HSE06 ΔSCF on r2SCAN geometries gives the nearest metal to an H on metal at interstitial H (charge -1) in amorphous 4:2:3 indium-gallium-zinc oxide (remark: not checked against measurements; a learned potential made the glass; some sites include a lasting rearrangement of the glass; most sites probably have a lower form) a Zn 2p XPS BE shift variability between sites where the probed atom is Zn (1 SD, n = 8) of 0.19 eV.

HSE06 ΔSCF on r2SCAN geometries gives the nearest metal to an H on metal at an O vacancy holding one H (charge -1; with two electrons trapped on metals) in amorphous GaZnO_x (Ga/Zn = 1/5) (remark: not checked against measurements; a learned potential made the glass; some sites may ionize in a larger cell; some sites aren't minima in HSE06; most sites are probably less stable than at charge +1) a Zn 2p XPS BE shift variability between sites where the probed atom is Zn (1 SD, n = 19) of 0.31 eV.

LAK ΔSCF on r2SCAN geometries gives the nearest metal to an H on metal at an O vacancy holding one H (charge +1) in amorphous InZnO_x (In/Zn = 1/5) (remark: not checked against measurements; a learned potential made the glass; some sites include a lasting rearrangement of the glass) a Zn 2p XPS BE shift variability between sites where the probed atom is Zn (1 SD, n = 18) of 0.19 eV.

r2SCAN ΔSCF predicts that a metal with a share of the trapped electrons at interstitial H (charge -1; with two electrons trapped on metals) in amorphous InGaZnO4 of low density (4.75 g/cm³) (remark: not checked against measurements; a learned potential made the glass; some sites may ionize in a larger cell; some sites aren't minima in HSE06; some sites include a lasting rearrangement of the glass; most sites are probably less stable than at charge +1) has a Zn 2p XPS BE shift variability between sites where the probed atom is Zn (1 SD, n = 8) of 0.22 eV.

LAK ΔSCF on r2SCAN geometries predicts that a random atom in amorphous InZnO_x (In/Zn = 1/1) (no defects introduced) (remark: not checked against measurements; a learned potential made the glass) has a 1σ scatter in ΔE_B(Zn 2p) over 14 sites of 0.23 eV.

LAK ΔSCF on r2SCAN geometries gives a metal with a share of the trapped electrons at interstitial H (charge -1; with two electrons trapped on metals) in amorphous 4:1:1 indium-gallium-zinc oxide (remark: not checked against measurements; a learned potential made the glass; most sites may ionize in a larger cell; some sites include a lasting rearrangement of the glass; most sites are probably less stable than at charge +1) a Zn 2p XPS BE shift variability between sites where the probed atom is Zn (1 SD, n = 4) of 0.24 eV.

r2SCAN ΔSCF predicts that the nearest metal to an H on metal at interstitial H (charge -1) in amorphous InZnO_x (In/Zn = 1/2) (remark: not checked against measurements; a learned potential made the glass; some sites may ionize in a larger cell; some sites aren't minima in HSE06; some sites include a lasting rearrangement of the glass; most sites probably have a lower form) has a Zn 2p XPS BE shift variability between sites where the probed atom is Zn (1 SD, n = 24) of 0.22 eV.